HSE06 hybrid DFT predicts that near-interface In_As in the HfO2/In-terminated InAs(001) system (5.0 Å into the InAs from interface 2, the lower cation-terminated (001) face of InAs against HfO2, at a site bonded to 4 In) (remark: one site in one model; one charge is only metastable; this method missed its lab check) has a vertical transition level relative to the valence band maximum of InAs, q = +2 → +1 of 0.32 eV, an E_rel (q: +2 → +1, after the vertical transition) of 0.39 eV, a vertical transition level relative to the valence band maximum of InAs, q = +1 → +2 of -0.36 eV, an E_rel (q: +1 → +2, after the vertical transition) of 0.28 eV and a mass-weighted structural difference between the equilibrium geometries in charge states +2 and +1 of 4.6 amu^½ Å.